First-principles data

- Sc4Ag (I4/mmm): r²SCAN plasma frequency ωp 3.17 eV, square root of the mean-square Fermi velocity 3.32 ×10⁵ m/s, ρ0 × λ 17.5 ×10⁻¹⁶ Ω m², lowest free-carrier plasma energy 2.51 eV, ωp,max 3.45 eV, resistivity–mean free path product along the best axis 15.2 ×10⁻¹⁶ Ω m²
- Zr2PN (P63/mmc): r²SCAN plasma frequency ωp 2.93 eV, square root of the mean-square Fermi velocity 6.07 ×10⁵ m/s, ρ0 × λ 36.3 ×10⁻¹⁶ Ω m², lowest free-carrier plasma energy 2.56 eV, ωp,max 3.10 eV, resistivity–mean free path product along the best axis 31.8 ×10⁻¹⁶ Ω m²
- Pd2ZrAl (R-3m): r²SCAN plasma frequency ωp 5.21 eV, square root of the mean-square Fermi velocity 5.76 ×10⁵ m/s, ρ0 × λ 10.8 ×10⁻¹⁶ Ω m²
- Sr2Pt7 (R-3m): r²SCAN plasma frequency ωp 3.49 eV, square root of the mean-square Fermi velocity 4.41 ×10⁵ m/s, ρ0 × λ 19.0 ×10⁻¹⁶ Ω m², lowest free-carrier plasma energy 2.58 eV, ωp,max 3.86 eV, resistivity–mean free path product along the best axis 15.9 ×10⁻¹⁶ Ω m²
- Fr3KCd2F9 (P-3m1): r²SCAN plasma frequency ωp 0.57 eV, square root of the mean-square Fermi velocity 0.92 ×10⁵ m/s, ρ0 × λ 155 ×10⁻¹⁶ Ω m², lowest free-carrier plasma energy 0.40 eV, ωp,max 0.64 eV, resistivity–mean free path product along the best axis 132 ×10⁻¹⁶ Ω m²
- Ba2Ag4SnGe3 (P-4m2): r²SCAN plasma frequency ωp 4.75 eV, square root of the mean-square Fermi velocity 6.87 ×10⁵ m/s, ρ0 × λ 15.3 ×10⁻¹⁶ Ω m², lowest free-carrier plasma energy 3.74 eV, ωp,max 5.19 eV, resistivity–mean free path product along the best axis 12.8 ×10⁻¹⁶ Ω m²
- Ba2LaS3 (P-3m1): r²SCAN+rVV10 plasma frequency ωp 2.86 eV, square root of the mean-square Fermi velocity 5.73 ×10⁵ m/s, ρ0 × λ 35.0 ×10⁻¹⁶ Ω m², lowest free-carrier plasma energy 1.55 eV, ωp,max 3.33 eV, resistivity–mean free path product along the best axis 26.1 ×10⁻¹⁶ Ω m²
- Mg6PtZn5 (P2/m): r²SCAN plasma frequency ωp 6.51 eV, square root of the mean-square Fermi velocity 10.2 ×10⁵ m/s, ρ0 × λ 12.4 ×10⁻¹⁶ Ω m², lowest free-carrier plasma energy 5.63 eV, ωp,max 7.08 eV, resistivity–mean free path product along the best axis 10.9 ×10⁻¹⁶ Ω m²
- SrAg4Ga2 (Cmmm): r²SCAN plasma frequency ωp 5.70 eV, square root of the mean-square Fermi velocity 8.41 ×10⁵ m/s, ρ0 × λ 13.4 ×10⁻¹⁶ Ω m², lowest free-carrier plasma energy 5.41 eV, ωp,max 6.03 eV, resistivity–mean free path product along the best axis 11.9 ×10⁻¹⁶ Ω m²
- NbVGa2 (P4/mmm): r²SCAN plasma frequency ωp 4.38 eV, square root of the mean-square Fermi velocity 5.12 ×10⁵ m/s, ρ0 × λ 14.0 ×10⁻¹⁶ Ω m², lowest free-carrier plasma energy 3.53 eV, ωp,max 5.71 eV, resistivity–mean free path product along the best axis 8.58 ×10⁻¹⁶ Ω m²
- La2Y3S4 (C2/m): r²SCAN plasma frequency ωp 3.54 eV, square root of the mean-square Fermi velocity 4.78 ×10⁵ m/s, ρ0 × λ 20.1 ×10⁻¹⁶ Ω m², lowest free-carrier plasma energy 2.98 eV, ωp,max 4.08 eV, resistivity–mean free path product along the best axis 16.0 ×10⁻¹⁶ Ω m²
- ScIr4Zn8 (I4/mmm): r²SCAN plasma frequency ωp 5.14 eV, square root of the mean-square Fermi velocity 6.59 ×10⁵ m/s, ρ0 × λ 13.1 ×10⁻¹⁶ Ω m², lowest free-carrier plasma energy 4.49 eV, ωp,max 5.43 eV, resistivity–mean free path product along the best axis 12.2 ×10⁻¹⁶ Ω m²
- CaMgIrGe2 (I-4m2): r²SCAN plasma frequency ωp 3.64 eV, square root of the mean-square Fermi velocity 4.05 ×10⁵ m/s, ρ0 × λ 16.4 ×10⁻¹⁶ Ω m², lowest free-carrier plasma energy 3.06 eV, ωp,max 3.90 eV, resistivity–mean free path product along the best axis 14.3 ×10⁻¹⁶ Ω m²
- Ba2CuAu3Sb4 (P-4m2): r²SCAN+rVV10 plasma frequency ωp 4.14 eV, square root of the mean-square Fermi velocity 6.98 ×10⁵ m/s, ρ0 × λ 21.5 ×10⁻¹⁶ Ω m², lowest free-carrier plasma energy 2.29 eV, ωp,max 4.80 eV, resistivity–mean free path product along the best axis 16.3 ×10⁻¹⁶ Ω m²
- Ba2CuAgN (P21/m): r²SCAN+rVV10 plasma frequency ωp 2.43 eV, square root of the mean-square Fermi velocity 4.76 ×10⁵ m/s, ρ0 × λ 42.4 ×10⁻¹⁶ Ω m², lowest free-carrier plasma energy 0.82 eV, ωp,max 3.53 eV, resistivity–mean free path product along the best axis 23.7 ×10⁻¹⁶ Ω m²
- Y3AuIn3Ge2 (P-62m): r²SCAN plasma frequency ωp 3.45 eV, square root of the mean-square Fermi velocity 4.39 ×10⁵ m/s, ρ0 × λ 19.8 ×10⁻¹⁶ Ω m², lowest free-carrier plasma energy 3.00 eV, ωp,max 3.65 eV, resistivity–mean free path product along the best axis 18.2 ×10⁻¹⁶ Ω m²
- IrIn2Sn (Cmcm): r²SCAN plasma frequency ωp 4.06 eV, square root of the mean-square Fermi velocity 6.36 ×10⁵ m/s, ρ0 × λ 20.1 ×10⁻¹⁶ Ω m², lowest free-carrier plasma energy 3.60 eV, ωp,max 4.56 eV, resistivity–mean free path product along the best axis 17.0 ×10⁻¹⁶ Ω m²
- Mg4ZrPd5 (P4/mmm): r²SCAN plasma frequency ωp 5.16 eV, square root of the mean-square Fermi velocity 6.02 ×10⁵ m/s, ρ0 × λ 12.2 ×10⁻¹⁶ Ω m², lowest free-carrier plasma energy 5.04 eV, ωp,max 5.22 eV, resistivity–mean free path product along the best axis 11.0 ×10⁻¹⁶ Ω m²
- In4CrCl7 (C2/m): r²SCAN+U+rVV10 plasma frequency ωp 1.46 eV, square root of the mean-square Fermi velocity 2.85 ×10⁵ m/s, ρ0 × λ 81.1 ×10⁻¹⁶ Ω m², lowest free-carrier plasma energy 0.32 eV, ωp,max 2.46 eV, resistivity–mean free path product along the best axis 29.6 ×10⁻¹⁶ Ω m²
- SrY4Zn5 (P4/mmm): r²SCAN plasma frequency ωp 3.51 eV, square root of the mean-square Fermi velocity 3.71 ×10⁵ m/s, ρ0 × λ 16.2 ×10⁻¹⁶ Ω m², lowest free-carrier plasma energy 2.14 eV, ωp,max 4.03 eV, resistivity–mean free path product along the best axis 12.6 ×10⁻¹⁶ Ω m²
- AcPa9O20 (P-1): r²SCAN plasma frequency ωp 0.23 eV, square root of the mean-square Fermi velocity 0.50 ×10⁵ m/s, ρ0 × λ 524 ×10⁻¹⁶ Ω m², lowest free-carrier plasma energy 0.17 eV, ωp,max 0.27 eV, resistivity–mean free path product along the best axis 391 ×10⁻¹⁶ Ω m²
- Ca2MgIr2Sn3 (Cm): r²SCAN plasma frequency ωp 3.76 eV, square root of the mean-square Fermi velocity 5.41 ×10⁵ m/s, ρ0 × λ 19.7 ×10⁻¹⁶ Ω m², lowest free-carrier plasma energy 2.91 eV, ωp,max 4.61 eV, resistivity–mean free path product along the best axis 13.5 ×10⁻¹⁶ Ω m²
- Ni4Al (Imma): r²SCAN plasma frequency ωp 3.80 eV, square root of the mean-square Fermi velocity 3.21 ×10⁵ m/s, ρ0 × λ 12.7 ×10⁻¹⁶ Ω m², lowest free-carrier plasma energy 3.46 eV, ωp,max 4.24 eV, resistivity–mean free path product along the best axis 10.7 ×10⁻¹⁶ Ω m²
- CrNi12Sb3 (P4/mmm): r²SCAN plasma frequency ωp 2.45 eV, square root of the mean-square Fermi velocity 2.06 ×10⁵ m/s, ρ0 × λ 18.9 ×10⁻¹⁶ Ω m², lowest free-carrier plasma energy 2.05 eV, ωp,max 2.62 eV, resistivity–mean free path product along the best axis 15.9 ×10⁻¹⁶ Ω m²